Simulation summary

Compound	System	Method	Remark	Result
the gas-phase dissociative ionization e⁻ + Ru(CO)2 → Ru(CO)⁺ + CO + 2 e⁻	-	B2GP-PLYP-D3(BJ)//ωB97X-D3(BJ)	not checked against measurements	thermochemical threshold energy at 0 K 9.77 eV
Sr-Zr co-doped wurtzite AlN with 8.33% Sr and 8.33% Zr on the cation sites	stress-free, one quasi-random Al40Sr4Zr4N48 cell, single domain	DFT (PBEsol)	not checked against measurements	piezoelectric constant e33 1.59 C/m²; piezoelectric constant e31 -0.62 C/m²; piezoelectric constant e15 -0.41 C/m²; piezoelectric constant e31,f of a clamped film -1.27 C/m²
3C-SiC:Ge (F-43m, 1.56% of Si sites, [Ge] = 7.6×10²⁰ cm⁻³)	periodic array of neutral dopants, at the undoped r2SCAN lattice, no spin-orbit coupling	HSE06 on r2SCAN geometries	not checked against measurements	band velocity relative to the undoped band's (corrected for the array's band folding, conduction band, at the level that one electron per dopant would reach) 1; spectral weight kept by the unfolded band (conduction band, at the level that one electron per dopant would reach) 100 %; share of the band on Ge (conduction band, at the level that one electron per dopant would reach) 1.2 %; share of the band on the replaced atom before doping (conduction band, at the level that one electron per dopant would reach) 1.1 %
unsupported (112) nanosheet comprising 8 cationic layers of t-Hf0.5Zr0.5O2 (P42/nmc)	indexed on a 3.6 × 3.6 × 5.2 Å cell, Hf and Zr in alternate planes, with 3 × (O replaced by NH) on each face per 37 Å² cell	r2SCAN+rVV10	not checked against measurements	surface stress along the cell's 5.06 Å edge (positive if tensile) -3.39 N/m; surface stress perpendicular to the cell's 5.06 Å edge (positive if tensile) 7.65 N/m; magnitude of the shear surface stress along the cell's 5.06 Å edge 0.03 N/m